Computed values

Q: What does r²SCAN + Kubo-Greenwood on PBEsol geometries give for a random distribution of H on the C sublattice of TaC (Fm-3m) (12.0 defects per 100 lattice sites, i.e. 24% of the C sublattice, static lattice, directionally averaged) (remark: not checked against measurements)?
A: The residual resistivity is 135 μΩ cm and the residual resistivity per defect concentration is 11 μΩ cm per % of sites.

Q: What does r²SCAN + Kubo-Greenwood on PBEsol geometries give for randomly placed interstitial H atoms in Ta (Im-3m) (12.0 per 100 lattice sites, atoms at rest, averaged over directions) (remark: not checked against measurements)?
A: The residual resistivity is 7.7 μΩ cm and the residual resistivity per defect concentration is 0.64 μΩ cm per % of sites.

Q: What does r²SCAN + Kubo-Greenwood on PBEsol geometries give for a random distribution of Al on the W sublattice of W (Im-3m) (concentration of 3.0 per 100 host sites, no thermal vibrations, isotropic average) (remark: not checked against measurements; spin-orbit coupling, which is left out, would probably raise it)?
A: The residual resistivity is 24.4 μΩ cm and the residual resistivity per defect concentration is 8.1 μΩ cm per % of sites.

Q: What does LDA + Kubo-Greenwood on PBEsol geometries give for randomly placed interstitial C atoms in RuAl (Pm-3m) (2.8 per 100 lattice sites, atoms at rest, averaged over directions) (remark: not checked against measurements)?
A: The residual resistivity is 10.0 μΩ cm and the residual resistivity per defect concentration is 3.5 μΩ cm per % of sites.

Task: estimate the r²SCAN + Kubo-Greenwood on PBEsol geometries result for randomly placed Ni vacancies in Ni5Al3 (Cmmm) (6.2 per 100 lattice sites, or 10% of the Ni sites, atoms at rest, averaged over directions) (remark: not checked against measurements; may be somewhat high, as the method gives the perfect crystal a resistivity too; a cell changed shape, which a film might not allow).
Answer: residual resistivity 58.5 μΩ cm and residual resistivity per defect concentration 9.4 μΩ cm per % of sites

Task: estimate the r²SCAN + Kubo-Greenwood on PBEsol geometries result for randomly located silicon vacancy defects (V_Si) in Cr3Si (Pm-3n) (6.2 defects per 100 lattice sites, i.e. 25% of the Si sublattice, static lattice, directionally averaged) (remark: not checked against measurements; the extrapolation to zero broadening is over 20% unsure).
Answer: residual resistivity 50.7 μΩ cm and residual resistivity per defect concentration 8.1 μΩ cm per % of sites

Task: estimate the PBEsol + Kubo-Greenwood result for hydrogen atoms inserted at random interstitial positions in Al3Sc (Pm-3m) (2.9 per 100 lattice sites, initial site selected by a machine-learning potential, static lattice, directionally averaged) (remark: not checked against measurements; the interstitials may not be on their most stable site; another site could change it twofold or more).
Answer: residual resistivity 10.4 μΩ cm and residual resistivity per defect concentration 3.6 μΩ cm per % of sites

Task: estimate the PBEsol + Kubo-Greenwood result for randomly placed C vacancies in WC (P-6m2) (5.9 per 100 lattice sites, or 12% of the C sites, atoms at rest, averaged over directions) (remark: not checked against measurements; the extrapolation to zero broadening is over 20% unsure).
Answer: residual resistivity 113 μΩ cm and residual resistivity per defect concentration 19 μΩ cm per % of sites

Task: estimate the PBEsol + Kubo-Greenwood result for a random distribution of Si on the Ti sublattice of TiSi2 (Fddd) (2.9 defects per 100 lattice sites, i.e. 9% of the Ti sublattice, static lattice, directionally averaged) (remark: not checked against measurements).
Answer: residual resistivity 57.2 μΩ cm and residual resistivity per defect concentration 20 μΩ cm per % of sites

Task: estimate the PBEsol + Kubo-Greenwood result for chemical (antisite) disorder in Al3Lu (Pm-3m) (long-range order parameter S = 0.74, with 1 fully ordered and 0 fully disordered, static lattice, directionally averaged) (remark: not checked against measurements).
Answer: residual resistivity 80.9 μΩ cm

Task: estimate the r²SCAN + Kubo-Greenwood on PBEsol geometries result for randomly located tantalum vacancy defects (V_Ta) in Ta2N (P-3m1) (3.0 defects per 100 lattice sites, i.e. 5% of the Ta sublattice, static lattice, directionally averaged) (remark: not checked against measurements).
Answer: residual resistivity 57.8 μΩ cm and residual resistivity per defect concentration 19 μΩ cm per % of sites

Q: What does PBEsol + Kubo-Greenwood give for randomly located osmium vacancy defects (V_Os) in OsAl (Pm-3m) (6.1 defects per 100 lattice sites, i.e. 12% of the Os sublattice, static lattice, directionally averaged) (remark: not checked against measurements; spin-orbit coupling, which is left out, would probably raise it)?
A: The residual resistivity is 47.4 μΩ cm and the residual resistivity per defect concentration is 7.7 μΩ cm per % of sites.